Calculated properties

1. gaseous La(NEtMe)3: PBE0-D3(BJ) smallest La-N interatomic distance, central atom to ligand 2.275 angstrom, r_max(La–N), central atom to ligand 2.285 angstrom, IAO partial charge of the central La atom 1.05 e, Bader charge of the central La atom 1.98 e